1. Fr4CdBi2 (space group R-3m): r2SCAN+rVV10 shifted to the HSE06 gap ordinary refractive index at 589 nm 2.94, n (E ∥ c, λ = 589 nm) 4.64
2. Tl6In3Br14 (space group #143): r2SCAN+rVV10 atomic volume 34.0 Å³/atom
3. V2MnFeIr2Al2 (space group P-4m2): r²SCAN calculated band gap including spin-orbit coupling 0.00 eV
4. ZrNbZn4 (space group F-43m): r²SCAN color coordinate L* 77, CIE a* -1, b* 5, CIELAB chroma C* 5
5. C3H5N5O6 (space group #2): r2SCAN+rVV10 CBM effective mass 42.00 m_0
6. Y2NiRu (space group P4/mmm): r²SCAN magnetization M 0.00 μ_B/atom
7. C15H18N2O (space group #2): r2SCAN+rVV10 effective mass of electrons at an angle of 9° to the crystallographic a axis 1.8 m_0, conduction-band effective mass at 15° to the b direction 4.5 m_0
8. Ag2NpI8 (space group #12): r2SCAN+rVV10 4d-projected electron count per Ag site in the occupied bands 9.9, normalized first moment of the occupied Ag 4d projected density of states about the VBM -3.27 eV, 6d-projected electron count per Np site in the occupied bands 2.4, 5f-projected electron count per Np site in the occupied bands 4.0, normalized first moment of the occupied Np 5f projected density of states about the VBM -0.97 eV, 5p-projected electron count per I site in the occupied bands 5.2